DFT results

formula; case; method; remark; result
thermal ALD of rhodium on Rh(111) from (acetylacetonato)(1,5-cyclooctadiene)rhodium and B₂H₆; doses: 10 Pa for 2 s then 100 Pa for 10 s, with 5 s purges, acac: acetylacetonate, cod: 1,5-cyclooctadiene; a mean-field microkinetic model on optB88-vdW//rev-vdW-DF2 (worse than guessing on published processes); "this model missed its lab check; the model has no sink for the precursor's carbon, so any that stays limits growth; saturation is unsure, as dense layers rebuild the surface; no growth of Rh, with solid B favoured; that may be false, as this functional puts deposition too far uphill; not yet steady"; net number of Rh atoms deposited per unit area per cycle at 100 °C 0.00 atoms/nm²
m-HfO₂; copper interstitial defect, total spin moment of 1 μB in the +2 charge state and 0 μB in the +1 charge state; HISS; "one vibration describes it poorly; such values missed their lab check"; "mean number of phonons emitted (Huang–Rhys factor) on relaxing in charge state +2 from the charge +1 geometry 84; ħω_eff, charge state q = +2, along the +2/+1 configuration coordinate 22 meV; mean number of phonons emitted (Huang–Rhys factor) on relaxing in charge state +1 from the charge +2 geometry 81; ħω_eff, charge state q = +1, along the +2/+1 configuration coordinate 17 meV; PL FWHM (0 K, electron capture, initial charge +2) 0.42 eV"